{"formula": "gaseous CF2", "case": "name: difluorocarbene", "xc": "ωB97M-V//ωB97X-D3(BJ)", "C 2s share of the orbital emptied by vertical ionization [%]": 42, "C 2p share of the orbital emptied by vertical ionization [%]": 30, "F 2p share of the orbital emptied by vertical ionization [%]": 24, "share of the orbital emptied by vertical ionization that lies outside the free atoms' occupied shells [%]": 4, "root-mean-square radius of the orbital emptied by vertical ionization [Å]": 1.2}